formula	space group	system	method	remark	result
aurostibite (gold diantimonide)	-	-	DFT-LDA	-	electronic density of states near the Fermi level (within about 0.4 eV) 0.422 states/eV per atom
NiCuAl2	#123	-	DFT-LDA	-	electronic density of states near the Fermi level (within about 0.4 eV) 0.236 states/eV per atom
Zr2VN3	#164	C substitutional on N (next to 3 V and 3 Zr), 1 out of 12	rev-vdW-DF2	doubtful	electronic density of states near the Fermi level (within about 0.4 eV) 0.441 states/eV per atom
VMoS2Te2	#187	As substitutional on S, dopant: As, 25%	r2SCAN meta-GGA	doubtful	electronic density of states near the Fermi level (within about 0.4 eV) 0.503 states/eV per atom; spin polarization near EF -3.23 %